Computed values

Calculations on monoclinic ordered WS1.25Se0.75 (Cm, No. 8) (35% unlike-species pairs, Cm ordering) with DFT-PBE (remark: doubtful: it includes the strain energy of another functional's geometry) yield a total energy with respect to the Cm configuration with 50% unlike-atom pairs of 6.903 meV per atom.